DFT results

Q: What does r2SCAN+rVV10 give for GaTeBr in Cmc21?
A: The volume per atom is 30.9 Å³ per atom.

Q: What does r2SCAN+rVV10 give for NpOF4 in I4/m?
A: The volume per atom is 14.4 Å³ per atom.

Task: estimate the r2SCAN+rVV10 result for La2Os2Cl in P63/mmc.
Answer: volume per atom 25.9 Å³ per atom

Q: What does r2SCAN+rVV10 give for NaScSnBr6 in P-31c?
A: The volume per atom is 30.4 Å³ per atom.

Task: estimate the DFT-r2SCAN result for NiRh2Al3 intermetallic in P4/mmm.
Answer: volume per atom 12.8 Å³ per atom

Task: estimate the DFT-r2SCAN result for the lithium actinium oxide LiAcO2 in Cmcm.
Answer: volume per atom 13.6 Å³ per atom

Task: estimate the r2SCAN+rVV10 result for C10H11Cl4GaN2 in Cmc21.
Answer: volume per atom 12.6 Å³ per atom

Task: estimate the r2SCAN+rVV10 result for the uranium tin sulfide U2SnS6 in C2/m.
Answer: volume per atom 29.1 Å³ per atom

Q: What does r2SCAN+U give for the rubidium strontium chromium fluoride RbSrCrF6 in Imma?
A: The volume per atom is 16.5 Å³ per atom.

Task: estimate the DFT-r2SCAN result for the protactinium uranium sulfide PaUS4 in I41/amd.
Answer: volume per atom 23.2 Å³ per atom

Q: What does r2SCAN+rVV10 give for RbCuAsCl6 in C2?
A: The volume per atom is 28.4 Å³ per atom.

Q: What does DFT-r2SCAN give for the calcium zirconium tantalum nitride Ca4ZrTa3N8 in R-3m?
A: The volume per atom is 12.3 Å³ per atom.

Task: estimate the DFT-r2SCAN result for Ba2CaBi2CuF14 in C2/c.
Answer: volume per atom 15.7 Å³ per atom

Task: estimate the DFT-r2SCAN result for LaZr5 intermetallic in P-6m2.
Answer: volume per atom 25.1 Å³ per atom

Task: estimate the DFT-r2SCAN result for the scandium iron silicide ScFe6Si6 in P6/mmm.
Answer: volume per atom 12.5 Å³ per atom

Task: estimate the DFT-r2SCAN result for Fe4Ni intermetallic in Fmmm.
Answer: volume per atom 11.5 Å³ per atom